Computed values

crystal  system  method  remark  result
Al substituting for Mo at the coincidence interface of tetragonal MoSi2(110) with Ti(0001)  one solute atom per 0.71 nm², matched at 4:9 surface cells, rotated by 0.1°, Ti strained by 2.8% and 2.5%  r²SCAN  not checked against measurements; an idealized interface, with no sites tried inside the Ti  E$_{seg}$ at the most stable segregation site, relative to a substitutional site in bulk MoSi$_2$ (negative if bound) -2.53 eV
Ru-for-Si substitution at the CSL interface of tetragonal MoSi$_2$(110) and TiN(111) (Ti-terminated)  substitution at the most compressed Si site, coverage one solute per 0.71 nm², 4 and 9 surface cells matched, relative rotation 0.1°, TiN strained 0.9% and 0.6%  r²SCAN  not checked against measurements; an idealized interface, with no sites tried inside the TiN; may not be fully relaxed  impurity segregation energy with respect to a substitutional lattice site in bulk MoSi$_2$ (negative if bound) -1.54 eV
Ti occupying Si sites at the coincidence-lattice interface of tetragonal MoSi$_2$(110) against Ta-terminated TaN(0001) (WC structure)  Si replaced by a solute atom 3.4 Å from the interface, coverage one solute per 0.71 nm², 4 and 9 surface cells matched, relative rotation 0.1°, TaN strained 2.8% and 2.5%  r²SCAN  not checked against measurements; an idealized interface, with no sites tried inside the TaN  impurity segregation energy with respect to a substitutional lattice site in bulk MoSi$_2$ (negative if bound) -0.28 eV
substitutional As on a Si site at the tetragonal MoSi$_2$(110)/bilayer-graphene coincidence interface  1 solute per 0.71 nm², 4:13 surface-cell coincidence, twist 13.9°, graphene strain 2.1% and 1.8%  RPBE+D4  not checked against measurements; an idealized interface, with no sites tried inside the graphene  E$_{seg}$ at the most stable segregation site, relative to a substitutional site in bulk MoSi$_2$ (negative if bound) -0.80 eV
Ti_Si at the coincidence interface of tetragonal MoSi$_2$(110) with 3C-SiC(111) terminated by Si  substitution at the most compressed Si site, coverage one solute per 0.71 nm², 4 and 9 surface cells matched, relative rotation 0.1°, SiC strained -2% and -2.3%  r²SCAN  not checked against measurements; an idealized interface, with no sites tried inside the SiC  impurity segregation energy with respect to a substitutional lattice site in bulk MoSi$_2$ (negative if bound) 0.04 eV
substitutional Cu on an Mo site at the coincidence interface between tetragonal MoSi$_2$(110) and N-terminated hexagonal wurtzite AlN(000$\bar{1}$)  substitution at the most compressed Mo site, coverage one solute per 0.71 nm², 4 and 9 surface cells matched, relative rotation 0.1°, AlN strained -2.8% and -3.1%  r²SCAN  not checked against measurements; an idealized interface, with no sites tried inside the AlN  impurity segregation energy with respect to a substitutional lattice site in bulk MoSi$_2$ (negative if bound) -2.47 eV